DFT results

[PBE0-D3(BJ)//ωB97X-D3(BJ)] the gas-phase dissociative ionization e⁻ + Sn(OtBu)3 → Sn(OtBu)2 + OtBu⁺ (rearranged) + 2 e⁻ (remark: not checked against measurements): thermochemical onset at 0 K = 7.31 eV
[ωB97M-V//ωB97X-D3(BJ)] gas-phase dissociative ionization e⁻ + CH2(SiMe3)2 → (CH3)3SiCH2Si(CH2)(CH3)2⁺ (rearranged) + H + 2 e⁻, parent molecule: bis(trimethylsilyl)methane (remark: not checked against measurements): thermochemical onset at 0 K = 10.06 eV
[PBE0-D3(BJ)//ωB97X-D3(BJ)] negative-ion formation pathway C(OH) + e⁻ → OH⁻ + C in the gas phase (remark: not checked against measurements): thermochemical onset at 0 K = 4.06 eV
[ωB97M-V//ωB97X-D3(BJ)] gas-phase dissociative ionization e⁻ + SiI(OMe)3 → Si(OMe)3 + I⁺ + 2 e⁻ (remark: not checked against measurements): thermochemical onset at 0 K = 13.95 eV
[CCSD(T)//ωB97X-D3(BJ)] gas-phase dissociative electron attachment e⁻ + SbCl2(NHMe) → SbCl(NHMe)⁻ + Cl (remark: not checked against measurements): thermochemical onset at 0 K = 1.95 eV
[ωB97M-V//ωB97X-D3(BJ)] the gas-phase dissociative ionization e⁻ + CHFCl → CFCl + H⁺ + 2 e⁻ (remark: not checked against measurements): thermochemical onset at 0 K = 16.61 eV
[B2GP-PLYP-D3(BJ)//ωB97X-D3(BJ)] the gas-phase dissociative ionization e⁻ + WCl5(NHMe2) → WCl5 + HNMe2⁺ + 2 e⁻ (remark: not checked against measurements): thermochemical onset at 0 K = 9.62 eV
[ωB97M-V//ωB97X-D3(BJ)] gas-phase dissociative ionization e⁻ + PH(NHMe)2 → P(NHMe)2⁺ + H + 2 e⁻ (remark: not checked against measurements): thermochemical onset at 0 K = 8.76 eV
[r2SCAN-D4//ωB97X-D3(BJ)] the gas-phase dissociative electron attachment e⁻ + RuCpCl → RuCl⁻ + Cp (remark: not checked against measurements): thermochemical onset at 0 K = 2.94 eV
[PBE0-D3(BJ)//ωB97X-D3(BJ)] gas-phase ion-pair formation e⁻ + WO2(OH)(OtBu) → WO2(OtBu)⁺ + OH⁻ + e⁻ (remark: not checked against measurements): thermochemical onset at 0 K = 11.86 eV
[PBE0-D3(BJ)//ωB97X-D3(BJ)] gas-phase ion-pair formation e⁻ + Ru(acac)2(CO)2 → Ru(acac)(CO)2⁺ + acac⁻ + e⁻, acac: acetylacetonato (remark: not checked against measurements): thermochemical onset at 0 K = 7.91 eV
[PBE0-D3(BJ)//ωB97X-D3(BJ)] gas-phase dissociative electron attachment e⁻ + Ru(allyl)Cl(CO)2 → Ru(allyl)(CO)2 + Cl⁻ (remark: not checked against measurements): thermochemical onset at 0 K = -0.49 eV
[ωB97M-V//ωB97X-D3(BJ)] gas-phase dissociative ionization e⁻ + iBu → iPr + CH2⁺ + 2 e⁻, parent molecule: isobutyl radical (remark: not checked against measurements): thermochemical onset at 0 K = 14.37 eV
[r2SCAN-D4//ωB97X-D3(BJ)] gas-phase dissociative ionization e⁻ + Mo(C4H6)(CO) → Mo(CO) + 1,3-C4H6⁺ + 2 e⁻, ligand: butadiene (remark: not checked against measurements): thermochemical onset at 0 K = 11.47 eV
[PBE0-D3(BJ)//ωB97X-D3(BJ)] electron-impact ion-pair formation from gas-phase Ta(CF3)Cl4 yielding TaCl4⁺ and CF3⁻ (remark: not checked against measurements): thermochemical onset at 0 K = 7.64 eV
[ωB97M-V//ωB97X-D3(BJ)] GeCl2(OSiH3) + Cl⁻ channel of DEA to gaseous GeCl3(OSiH3) (remark: not checked against measurements): thermochemical onset at 0 K = 0.29 eV